Calculated properties

We ran DD-PBE0 on HSE06 geometries on the Pd_Si defect in 4H-SiC (polytype: 4H, defect charge: -1, total spin: 3/2, Si site: hexagonal, approx. defect point group: C3v) and found that its net unpaired spin on all carbon atoms combined is 1.67 electrons, its net unpaired spin on all palladium atoms combined is 0.98 electrons and its net unpaired spin on all silicon atoms combined is 0.35 electrons.
We ran PBEsol on HSE06 geometries on the (H_i–S_C) defect complex in cubic diamond (C) (q = 0, S = 1/2, approximate Cs symmetry) and found that its net unpaired spin on all carbon atoms combined is 0.72 electrons, its net unpaired spin on all hydrogen atoms combined is 0.02 electrons and its net unpaired spin on all sulfur atoms combined is 0.26 electrons.